First-principles data

HfTaSe4 (P-6m2), As-on-Se substitution (next to 3 Hf), 1 in every 16 substituted | PBE+D3(BJ) | substitution energy 2.08 eV
GaInO3 (R32), Zn-on-In substitution, 1 in every 8 substituted | DFT-LDA (remark: doubtful: it includes the strain energy of another functional's geometry) | substitution energy 2.10 eV
Si2GeSn (Pmm2), Ga-on-Si substitution (next to 2 Si and 2 Sn), doped at 1 in 16, biaxially strained by -2.4% in the (001) plane (tetragonal {001}) | PET-OMat-S (machine-learned potential) | substitution energy -0.04 eV
sudovikovite (platinum diselenide), Nb-on-Pt substitution, 1 in every 9 substituted | rev-vdW-DF2 | substitution energy -0.35 eV
LaTi2TaO8 (I-4m2), Sb substituting for Ti (site 1 of 2), 1 in 6 | PET-OMat-S (machine-learned potential) | substitution energy 6.84 eV
In5Ta6 (P6_3/mmc), Pb-on-In substitution (next to 9 Ta), 1 in every 20 substituted | DFT (PBE) | substitution energy 0.66 eV
Mg3PAs (Pm), Al-on-Mg substitution (site 2 of 3), 1 in every 18 substituted | DFT (PBEsol) | substitution energy 0.93 eV
Ru2GeSi (P4/mmm), Ga-on-Ge substitution, 1 in every 8 substituted | r2SCAN meta-GGA (remark: doubtful: it includes the strain energy of another functional's geometry) | substitution energy -0.67 eV